When w-BN with a 180° domain wall on (10-10) (the zigzag inversion boundary IDB*) is calculated with RPA@r²SCAN on r²SCAN+rVV10 geometries (remark: not checked against measurements; the path didn't fully converge; in a short cell, with convergence untested), the Peierls barrier of the domain wall per unit area is 1722.0 mJ/m².
When the 180° ferroelectric domain wall on (110) in tetragonal PbTiO₃ (with a and b clamped to SrTiO3) is calculated with HSE06 on r²SCAN+rVV10 geometries (remark: not checked against measurements; may not be converged with the cell's length), the Peierls barrier of the domain wall per unit area is 78.7 mJ/m².
We ran LDA on r²SCAN+rVV10 geometries on the 180° ferroelectric domain wall on (100) in tetragonal BaTiO₃ (at -0.5% biaxial strain across the polar axis) (remark: not checked against measurements; may not be converged with the cell's length) and found that its Peierls barrier of the domain wall per unit area is 29.7 mJ/m².